First-principles data

Within GGA-PBEsol, TaNb<sub>3</sub>BiAsP<sub>2</sub> in Pm (2/2 superlattice) is found to have an average bond length from As to its 6 closest atoms of 2.598 angstrom and an average bond length from Bi to its 6 closest atoms of 2.798 angstrom.